Task: estimate the r2SCAN, with independent particles result for Co3PtGa4 in P4/mmm.
Answer: k (film, λ = 193 nm) 2.59, index of refraction of the film at 193 nm 2.50 and film thickness required to reach an optical density of 3 at 193 nm 39 nm

Task: estimate the r2SCAN with the gap of HSE06, with independent particles result for SnCs2H6 in Fm-3m.
Answer: k (film, λ = 193 nm) 1.00 and index of refraction of the film at 193 nm 1.97

Task: estimate the r2SCAN, with independent particles result for PrRe4B4 in P42/n.
Answer: k (film, λ = 193 nm) 2.24, index of refraction of the film at 193 nm 2.06 and film thickness required to reach an optical density of 3 at 193 nm 47 nm

Task: estimate the r2SCAN, with independent particles result for Pd3CaO4 in Pm-3n.
Answer: k (film, λ = 193 nm) 1.34 and index of refraction of the film at 193 nm 1.85

Task: estimate the r2SCAN with the gap of HSE06, with independent particles result for Mg3PN in Pm-3m.
Answer: k (film, λ = 193 nm) 2.56 and index of refraction of the film at 193 nm 2.26

Task: estimate the r2SCAN, with independent particles result for Os4ThSrSi4 in P4/mmm.
Answer: k (film, λ = 193 nm) 2.02, index of refraction of the film at 193 nm 1.90 and film thickness required to reach an optical density of 3 at 193 nm 53 nm

Q: What does r2SCAN with the gap of HSE06, with independent particles give for thortveitite-type Sc2Ge2O7 in C2/m?
A: The k (film, λ = 193 nm) is 0.05 and the index of refraction of the film at 193 nm is 2.38.

Task: estimate the r2SCAN+rVV10, with independent particles result for IrBa6O2 in C2/c.
Answer: k (film, λ = 193 nm) 0.86 and index of refraction of the film at 193 nm 1.19

Q: What does r2SCAN, with independent particles give for In8Al in I4/mmm?
A: The k (film, λ = 193 nm) is 1.85 and the index of refraction of the film at 193 nm is 0.10.

Q: What does r2SCAN, with independent particles give for Hf4NbRhBi2 in I4/mcm?
A: The k (film, λ = 193 nm) is 2.58, the index of refraction of the film at 193 nm is 2.03 and the film thickness required to reach an optical density of 3 at 193 nm is 41 nm.

Q: What does r2SCAN with the gap of HSE06, with independent particles give for ScY2Na3S6 in C2/m?
A: The k (film, λ = 193 nm) is 1.20 and the index of refraction of the film at 193 nm is 2.43.

Q: What does r2SCAN+U with the gap of HSE06, with independent particles give for trirutile-type nickel tantalate?
A: The k (film, λ = 193 nm) is 1.39 and the index of refraction of the film at 193 nm is 2.39.

Q: What does r2SCAN with the gap of HSE06, with independent particles give for iron pyrite (FeS2)?
A: The k (film, λ = 193 nm) is 2.12 and the index of refraction of the film at 193 nm is 2.40.

Task: estimate the r2SCAN, with independent particles result for tetragonal yttrium dicarbide in I4/mmm.
Answer: k (film, λ = 193 nm) 0.68 and index of refraction of the film at 193 nm 1.99

Task: estimate the r2SCAN with the gap of HSE06, with independent particles result for Cd2ZnBr6 in P-31m.
Answer: k (film, λ = 193 nm) 1.02 and index of refraction of the film at 193 nm 2.53

Q: What does r2SCAN with the gap of HSE06, with independent particles give for Ca5MgZn8O2N8 in R-3m?
A: The k (film, λ = 193 nm) is 1.29 and the index of refraction of the film at 193 nm is 2.21.

Q: What does r2SCAN with the gap of HSE06, with independent particles give for Ti2Ac2O7 in Cmc2_1?
A: The k (film, λ = 193 nm) is 1.19 and the index of refraction of the film at 193 nm is 2.26.

Q: What does r2SCAN+rVV10, with independent particles give for AlNb5Sb2 in I4/mcm?
A: The k (film, λ = 193 nm) is 2.05, the index of refraction of the film at 193 nm is 2.23 and the film thickness required to reach an optical density of 3 at 193 nm is 51 nm.

Task: estimate the r2SCAN with the gap of HSE06, with independent particles result for Au2MgO4 in C222_1.
Answer: k (film, λ = 193 nm) 1.34 and index of refraction of the film at 193 nm 1.68

Q: What does r2SCAN, with independent particles give for Al3Ru2ReGe2 in P4/mmm?
A: The k (film, λ = 193 nm) is 2.81, the index of refraction of the film at 193 nm is 2.58 and the film thickness required to reach an optical density of 3 at 193 nm is 36 nm.

Q: What does r2SCAN with the gap of HSE06, with independent particles give for Zn2TiSnN4 in Pmn21?
A: The k (film, λ = 193 nm) is 1.99 and the index of refraction of the film at 193 nm is 2.59.

Q: What does r2SCAN, with independent particles give for Nb8Bi2O7 in I4/mmm?
A: The k (film, λ = 193 nm) is 1.81, the index of refraction of the film at 193 nm is 1.54 and the film thickness required to reach an optical density of 3 at 193 nm is 60 nm.

Q: What does r2SCAN+rVV10 with the gap of HSE06, with independent particles give for Cs2In2TeS3 in C2/c?
A: The k (film, λ = 193 nm) is 1.54 and the index of refraction of the film at 193 nm is 2.39.

Q: What does r2SCAN, with independent particles give for Os4PrSi2 in Cmmm?
A: The k (film, λ = 193 nm) is 2.28, the index of refraction of the film at 193 nm is 1.82 and the film thickness required to reach an optical density of 3 at 193 nm is 47 nm.